Formula, System, Method, Remark, Result
vacuum-separated Hf0.5Zr0.5O2 (101) slab containing 8 cation planes and constructed from the non-centrosymmetric orthorhombic structure (space group Pca2_1), "polarization along the c axis, alternating Hf/Zr layers, coverage of 3 H2O per 37 Å² on each surface", r²SCAN+rVV10, not checked against measurements; it may have no barrier to the lower form; sensitive to the arrangement of H; only metastable; the k-mesh can miss a band edge, ionisation energy (polarization's positive face) 3.79 eV; ionisation energy (polarization's negative face) 6.64 eV; electron affinity (polarization's positive face) 0.87 eV; electron affinity (polarization's negative face) 3.72 eV; theoretical band gap (counting any surface states) 2.92 eV
vacuum-separated HfO2 (100) slab containing 4 cation planes and constructed from the non-centrosymmetric orthorhombic structure (space group Pca2_1), "polar axis [001], no adsorbates", one-shot HSE06 on r²SCAN+rVV10 orbitals and geometries, this method missed its lab check; the k-mesh can miss a band edge, "ionisation energy (from the bulk band edge, mean of both faces) 8.70 eV"
"freestanding ZrO2 membrane with (001) faces and 6 cation layers, derived from the monoclinic P21/c polymorph", "F substituted for O at 2 F per O, 2 O replaced per 27 Å² on each face", r²SCAN+rVV10, the same calculation in HSE06 missed its lab check; the k-mesh can miss a band edge, "ionisation energy (from the bulk band edge, mean of both faces) 9.33 eV"
"anatase TiO2 (001) (bulk I41/amd, free-standing slab, 6 cation layers)", "2×2 slab model with a 57 Å² cross section, 6 H2O added to each of its two faces", r²SCAN+rVV10, the same calculation in HSE06 missed its lab check; some molecules are loosely bound and turn easily; sensitive to the arrangement of H; the k-mesh can miss a band edge, "ionisation energy (from the bulk band edge, face with the higher vacuum level) 6.33 eV; ionisation energy (from the bulk band edge, face with the lower vacuum level) 6.27 eV"
vacuum-separated HfO2 (001) slab containing 6 cation planes and constructed from the non-centrosymmetric orthorhombic structure (space group Pca2_1), "polar axis c, 1×2 cell, with 2 × (OH⁻ added on the positive face and H⁺ added on the negative face), doped with 1 Ce for Hf per 52 Å² cell, dopants in the middle layers", r²SCAN+rVV10, not checked against measurements; includes a lasting rearrangement of the host; sensitive to the arrangement of H; the k-mesh can miss a band edge, ionisation energy (polarization's positive face) 6.90 eV; ionisation energy (polarization's negative face) 5.62 eV; electron affinity (polarization's positive face) 4.79 eV; electron affinity (polarization's negative face) 3.51 eV; theoretical band gap (counting any surface states) 2.11 eV